When MgZnCdHgSe4 (I-4) is calculated with DFT (PBEsol), the bulk elastic modulus is 53 GPa.
When OsAsSb (Pmn21) is calculated with TASK (remark: doubtful), the direction-averaged hole mass m_h (harmonic mean) is 0.700 mₑ.
When Hf4TaW3Si4 (I-42m) (-1.5% biaxial strain in the (001) plane) is calculated with DFT (LDA) (remark: doubtful), the near-Fermi-level density of states (DOS, window half-width ≈ 0.4 eV) is 0.467 states/eV per atom.
When monoclinic InGaBP₃ (Cm, monoclinic) is calculated with RPA@r2SCAN, the ΔE_f is -0.27 eV atom⁻¹.